With r2SCAN+rVV10, we obtain for the etch step *AgCl + *Cl → AgCl2(g) (the Ag is an adatom, and takes Cl from the terrace) on Ag(111) bearing 3.5 terrace Cl per nm² (1.15 nm^2 surface supercell) a Ag-Cl distance at the transition state (a bond that the reaction forms) of 2.72 Å, a Ag-Cl distance at the transition state (a bond that the reaction breaks, shorter of two) of 2.65 Å, a Ag-Cl distance at the transition state (a bond that the reaction breaks, longer of two) of 3.19 Å and a lower bound on the transition state's imaginary frequency of 34 cm-1.